Calculated properties

Task: estimate the PBE0-D3(BJ)/SMD//B3LYP-D4 with no outer waters result for the aqueous conversion of [Co(OH)2(H2O)4]⁺ (octahedral, singlet) to [Co(OH)2(H2O)3]⁺ (trigonal bipyramidal, quintet) (equation balanced using liquid H2O) (remark: not checked against measurements).
Answer: Gibbs energy change under standard-state conditions at 25 °C -35.0 kJ mol⁻¹

Q: What does ωB97M-V/SMD//B3LYP-D4 with no outer waters give for the aqueous conversion of [Ti(C5H8NO2)(OH)3(H2O)] (distorted octahedral, singlet, ligand bound by 1 amine N and 1 carboxyl O) to [Ti(C5H9NO2)(OH)4] (trigonal bipyramidal, singlet, ligand bound by 1 carboxyl O, protonated at amine N) (balanced by liquid water; ligand, in any protonation state: L-prolinate) (remark: not checked against measurements)?
A: The Gibbs energy change under standard-state conditions at 25 °C is 19.6 kJ mol⁻¹.

Task: estimate the ωB97M-V/SMD//B3LYP-D4 with 12 explicit outer waters and a learned potential's vibrations result for the aqueous conversion of [InF(H2O)5]²⁺ (octahedral, singlet) to [InF(H2O)7]²⁺ (square antiprismatic, singlet) (equation balanced using liquid H2O) (remark: not checked against measurements; unsure by about 10 kJ/mol).
Answer: Gibbs energy change under standard-state conditions at 25 °C 41.0 kJ mol⁻¹

Task: estimate the LC-ωPBE-D3(BJ)/SMD//B3LYP-D4 with no outer waters result for the aqueous conversion of [YF4(H2O)3]⁻ (distorted capped trigonal prismatic, singlet) to [YF4(H2O)2]⁻ (octahedral, singlet) (equation balanced using liquid H2O) (remark: not checked against measurements).
Answer: Gibbs energy change under standard-state conditions at 25 °C -22.9 kJ mol⁻¹

Q: What does ωB97M-V/SMD//B3LYP-D4 with no outer waters give for the aqueous conversion of [Ga(C3H6NO2)(H2O)4]²⁺ (octahedral, singlet, ligand bound by 1 amine N and 1 carboxyl O) to [Ga(C3H7NO2)(OH)(H2O)4]²⁺ (octahedral, singlet, ligand bound by 1 carboxyl O, protonated at amine N) (balanced by liquid water; ligand, in any protonation state: L-alaninate) (remark: not checked against measurements)?
A: The Gibbs energy change under standard-state conditions at 25 °C is 4.7 kJ mol⁻¹.

Task: estimate the r2SCAN-D4/SMD//B3LYP-D4 with no outer waters result for the aqueous-phase transformation of the distorted octahedral complex [TiCl(OH)3(H2O)2] into the trigonal bipyramidal complex [TiCl(OH)3(H2O)] (both singlets) (equation balanced using liquid H2O) (remark: not checked against measurements).
Answer: Gibbs energy change under standard-state conditions at 25 °C 4.9 kJ mol⁻¹

Q: What does ωB97M-V/SMD//B3LYP-D4 with no outer waters give for the aqueous conversion of [Ru(HPO4)(H2O)5]⁺ (octahedral, doublet, ligand bound by 1 phosphoryl O, protonated at phosphoryl O) to [Ru(H2PO4)(OH)(H2O)4]⁺ (octahedral, doublet, ligand bound by 1 phosphoryl O, protonated at phosphoryl O ×2) (balanced by liquid water; ligand, in any protonation state: phosphate) (remark: not checked against measurements)?
A: The Gibbs energy change under standard-state conditions at 25 °C is -10.4 kJ mol⁻¹.

Task: estimate the ωB97M-V/SMD//B3LYP-D4 with 12 explicit outer waters and a learned potential's vibrations result for the aqueous conversion of [MoO(NH3)(OH)3(H2O)] (octahedral, doublet) to [MoO(NH3)(OH)3] (square pyramidal, doublet) (equation balanced using liquid H2O) (remark: not checked against measurements; unsure by about 10 kJ/mol).
Answer: Gibbs energy change under standard-state conditions at 25 °C 16.0 kJ mol⁻¹

Q: What does ωB97M-V/SMD//B3LYP-D4 with 12 explicit outer waters and a learned potential's vibrations give for the aqueous conversion of [Pb(C3H4N2)(H2O)5]²⁺ (pentagonal pyramidal, singlet, ligand bound by 1 ring N, protonated at ring N) to [Pb(C3H4N2)(H2O)4]²⁺ (square pyramidal, singlet, ligand bound by 1 ring N, protonated at ring N) (balanced by liquid water; ligand, in any protonation state: pyrazole) (remark: not checked against measurements; unsure by about 10 kJ/mol)?
A: The Gibbs energy change under standard-state conditions at 25 °C is 12.0 kJ mol⁻¹.

Q: What does LC-ωPBE-D3(BJ)/SMD//B3LYP-D4 with no outer waters give for the aqueous conversion of [WO2(C2H4NO2)(C2H5NO2)(OH)] (distorted octahedral, singlet, ligand bound by 1 amine N and 2 carboxyl O, protonated at amine N) to [WO2(C2H4NO2)2] (octahedral, singlet, ligand bound by 2 amine N and 2 carboxyl O) (balanced by liquid water; ligand, in any protonation state: glycinate) (remark: not checked against measurements)?
A: The Gibbs energy change under standard-state conditions at 25 °C is 7.3 kJ mol⁻¹.

Q: What does ωB97M-V/SMD//B3LYP-D4 with 12 explicit outer waters and a learned potential's vibrations give for the aqueous conversion of [Bi(NH3)5(H2O)3]³⁺ (square antiprismatic, singlet) to [Bi(NH3)5(H2O)]³⁺ (pentagonal pyramidal, singlet) (equation balanced using liquid H2O) (remark: not checked against measurements; unsure by about 10 kJ/mol)?
A: The Gibbs energy change under standard-state conditions at 25 °C is 23.0 kJ mol⁻¹.

Q: What does ωB97M-V/SMD//B3LYP-D4 with no outer waters give for the aqueous conversion of [CrF(H2O)5]⁺ (octahedral, quintet) to [CrF(H2O)4]⁺ (square pyramidal, quintet) (equation balanced using liquid H2O) (remark: not checked against measurements)?
A: The Gibbs energy change under standard-state conditions at 25 °C is -3.2 kJ mol⁻¹.

Q: What does r2SCAN-D4/SMD//B3LYP-D4 with no outer waters give for the aqueous conversion of [Co(C5H8NO2)(H2O)4]⁺ (octahedral, quartet, ligand bound by 1 amine N and 1 carboxyl O) to [Co(C5H8NO2)(H2O)3]⁺ (trigonal bipyramidal, quartet, ligand bound by 1 amine N and 1 carboxyl O) (balanced by liquid water; ligand, in any protonation state: L-prolinate) (remark: not checked against measurements)?
A: The Gibbs energy change under standard-state conditions at 25 °C is 17.2 kJ mol⁻¹.

Q: What does ωB97M-V/SMD//B3LYP-D4 with no outer waters give for the aqueous conversion of [GaCl3(H2O)] (tetrahedral, singlet) to [GaCl3(H2O)3] (octahedral, singlet) (equation balanced using liquid H2O) (remark: not checked against measurements)?
A: The Gibbs energy change under standard-state conditions at 25 °C is 21.6 kJ mol⁻¹.

Q: What does r2SCAN-D4/SMD//B3LYP-D4 with no outer waters give for the aqueous conversion of [CrCl2(OH)2(H2O)2]⁻ (octahedral, quartet) to [CrCl2(OH)2(H2O)]⁻ (square pyramidal, quartet) (equation balanced using liquid H2O) (remark: not checked against measurements)?
A: The Gibbs energy change under standard-state conditions at 25 °C is 21.4 kJ mol⁻¹.

Q: What does LC-ωPBE-D3(BJ)/SMD//B3LYP-D4 with no outer waters give for the aqueous conversion of [ZnBr(H2O)5]⁺ (octahedral, singlet) to [ZnBr(H2O)3]⁺ (tetrahedral, singlet) (equation balanced using liquid H2O) (remark: not checked against measurements)?
A: The Gibbs energy change under standard-state conditions at 25 °C is -10.0 kJ mol⁻¹.

Q: What does ωB97M-V/SMD//B3LYP-D4 with no outer waters give for the aqueous conversion of [In(C3H4N2)(H2O)5]³⁺ (octahedral, singlet, ligand bound by 1 ring N, protonated at ring N) to [In(C3H4N2)(H2O)6]³⁺ (pentagonal bipyramidal, singlet, ligand bound by 1 ring N, protonated at ring N) (balanced by liquid water; ligand, in any protonation state: pyrazole) (remark: not checked against measurements; a structure keeps a stray imaginary mode)?
A: The Gibbs energy change under standard-state conditions at 25 °C is 17.2 kJ mol⁻¹.

Task: estimate the ωB97M-V/SMD//B3LYP-D4 with 12 explicit outer waters and a learned potential's vibrations result for the aqueous conversion of [Pb(C3H2O4)(H2O)3] (seesaw, singlet, ligand bound by 1 carboxyl O) to [Pb(C3H2O4)(H2O)2] (seesaw, singlet, ligand bound by 2 carboxyl O) (balanced by liquid water; ligand, in any protonation state: malonate) (remark: not checked against measurements; unsure by about 10 kJ/mol).
Answer: Gibbs energy change under standard-state conditions at 25 °C 15.0 kJ mol⁻¹

Task: estimate the PBE0-D3(BJ)/SMD//B3LYP-D4 with no outer waters result for the aqueous conversion of [Cd(C3H4N2)(H2O)5]²⁺ (octahedral, singlet, ligand bound by 1 ring N, protonated at ring N) to [Cd(C3H4N2)(H2O)6]²⁺ (pentagonal bipyramidal, singlet, ligand bound by 1 ring N, protonated at ring N) (balanced by liquid water; ligand, in any protonation state: pyrazole) (remark: not checked against measurements).
Answer: Gibbs energy change under standard-state conditions at 25 °C 11.5 kJ mol⁻¹

Q: What does LC-ωPBE-D3(BJ)/SMD//B3LYP-D4 with no outer waters give for the aqueous conversion of [Cu(NCS)(H2O)5]⁺ (octahedral, doublet, ligand bound by 1 N) to [Cu(NCS)(H2O)4]⁺ (square pyramidal, doublet, ligand bound by 1 N) (balanced by liquid water; ligand, in any protonation state: thiocyanate) (remark: not checked against measurements)?
A: The Gibbs energy change under standard-state conditions at 25 °C is -1.2 kJ mol⁻¹.

Q: What does PBE0-D3(BJ)/SMD//B3LYP-D4 with no outer waters give for the aqueous conversion of [Zr(H3SiO4)(OH)(H2O)6]²⁺ (dodecahedral, singlet, ligand bound by 1 O, protonated at O ×3) to [Zr(H3SiO4)(OH)(H2O)4]²⁺ (octahedral, singlet, ligand bound by 1 O, protonated at O ×3) (balanced by liquid water; ligand, in any protonation state: silicate) (remark: not checked against measurements)?
A: The Gibbs energy change under standard-state conditions at 25 °C is -17.6 kJ mol⁻¹.

Task: estimate the LC-ωPBE-D3(BJ)/SMD//B3LYP-D4 with no outer waters result for the aqueous conversion of [VO2(C4H4O6)(H2O)]⁻ (distorted trigonal bipyramidal, singlet, ligand bound by 1 alcohol O and 1 carboxyl O, protonated at alcohol O and carboxyl O) to [VO(C4H3O6)(OH)(H2O)]⁻ (octahedral, singlet, ligand bound by 1 alcohol O and 2 carboxyl O, protonated at alcohol O) (balanced by liquid water; ligand, in any protonation state: L-tartrate) (remark: not checked against measurements).
Answer: Gibbs energy change under standard-state conditions at 25 °C 16.0 kJ mol⁻¹

Task: estimate the LC-ωPBE-D3(BJ)/SMD//B3LYP-D4 with no outer waters result for the aqueous conversion of [Ti(C2O4)2(OH)2]²⁻ (distorted octahedral, singlet, ligand bound by 4 carboxyl O) to [TiO(C2O4)2]²⁻ (square pyramidal, singlet, ligand bound by 4 carboxyl O) (balanced by liquid water; ligand, in any protonation state: oxalate) (remark: not checked against measurements).
Answer: Gibbs energy change under standard-state conditions at 25 °C 4.4 kJ mol⁻¹

Task: estimate the ωB97M-V/SMD//B3LYP-D4 with 12 explicit outer waters and a learned potential's vibrations result for the aqueous conversion of [RuF(OH)2(H2O)3]⁺ (octahedral, triplet) to [RuOF(H2O)4]⁺ (octahedral, triplet) (equation balanced using liquid H2O) (remark: not checked against measurements; unsure by about 10 kJ/mol).
Answer: Gibbs energy change under standard-state conditions at 25 °C 1.0 kJ mol⁻¹

Task: estimate the LC-ωPBE-D3(BJ)/SMD//B3LYP-D4 with no outer waters result for the aqueous conversion of [Ti(C6H4O2)2(H2O)2] (distorted octahedral, singlet, ligand bound by 4 phenolic O) to [Ti(C6H4O2)(C6H5O2)(OH)(H2O)2] (octahedral, singlet, ligand bound by 3 phenolic O, protonated at phenolic O) (balanced by liquid water; ligand, in any protonation state: catecholate) (remark: not checked against measurements).
Answer: Gibbs energy change under standard-state conditions at 25 °C 10.4 kJ mol⁻¹

Task: estimate the ωB97M-V/SMD//B3LYP-D4 with no outer waters result for the aqueous conversion of [Cu(C2H3O2)(OH)(H2O)3] (square pyramidal, doublet, ligand bound by 1 carboxyl O) to [Cu(C2H3O2)(OH)(H2O)2] (square pyramidal, doublet, ligand bound by 2 carboxyl O) (balanced by liquid water; ligand, in any protonation state: acetate) (remark: not checked against measurements).
Answer: Gibbs energy change under standard-state conditions at 25 °C 0.8 kJ mol⁻¹

Task: estimate the r2SCAN-D4/SMD//B3LYP-D4 with no outer waters result for the aqueous conversion of [Ca(C2H4O7P2)(H2O)4]²⁻ (distorted pentagonal bipyramidal, singlet, ligand bound by 3 phosphoryl O, protonated at alcohol O) to [Ca(C2H4O7P2)(H2O)5]²⁻ (pentagonal bipyramidal, singlet, ligand bound by 2 phosphoryl O, protonated at alcohol O) (balanced by liquid water; ligand, in any protonation state: 1-hydroxyethane-1,1-diphosphonate) (remark: not checked against measurements).
Answer: Gibbs energy change under standard-state conditions at 25 °C 0.2 kJ mol⁻¹

Q: What does ωB97M-V/SMD//B3LYP-D4 with no outer waters give for the aqueous conversion of [MoO3(C2H3O2)]⁻ (tetrahedral, singlet, ligand bound by 1 carboxyl O) to [MoO2(C2H3O2)(OH)2(H2O)]⁻ (octahedral, singlet, ligand bound by 1 carboxyl O) (balanced by liquid water; ligand, in any protonation state: acetate) (remark: not checked against measurements)?
A: The Gibbs energy change under standard-state conditions at 25 °C is 19.9 kJ mol⁻¹.

Q: What does LC-ωPBE-D3(BJ)/SMD//B3LYP-D4 with no outer waters give for the aqueous conversion of [TeCl2(OH)2(H2O)] (distorted square pyramidal, singlet) to [TeCl2(OH)2(H2O)2] (octahedral, singlet) (equation balanced using liquid H2O) (remark: not checked against measurements)?
A: The Gibbs energy change under standard-state conditions at 25 °C is 27.6 kJ mol⁻¹.

Task: estimate the r2SCAN-D4/SMD//B3LYP-D4 with no outer waters result for the aqueous conversion of [MoO2F3(H2O)]⁻ (distorted octahedral, singlet) to [MoO2F3]⁻ (trigonal bipyramidal, singlet) (equation balanced using liquid H2O) (remark: not checked against measurements).
Answer: Gibbs energy change under standard-state conditions at 25 °C -2.8 kJ mol⁻¹

Q: What does LC-ωPBE-D3(BJ)/SMD//B3LYP-D4 with no outer waters give for the aqueous conversion of [Ce(SO4)2(OH)(H2O)3]⁻ (distorted dodecahedral, singlet, ligand bound by 4 sulfuryl O) to [Ce(SO4)2(OH)(H2O)4]⁻ (capped square antiprismatic, singlet, ligand bound by 4 sulfuryl O) (balanced by liquid water; ligand, in any protonation state: sulfate) (remark: not checked against measurements)?
A: The Gibbs energy change under standard-state conditions at 25 °C is 20.7 kJ mol⁻¹.

Q: What does ωB97M-V/SMD//B3LYP-D4 with no outer waters give for the aqueous conversion of [AlF4(H2O)2]⁻ (octahedral, singlet) to [AlF4]⁻ (tetrahedral, singlet) (equation balanced using liquid H2O) (remark: not checked against measurements)?
A: The Gibbs energy change under standard-state conditions at 25 °C is -33.4 kJ mol⁻¹.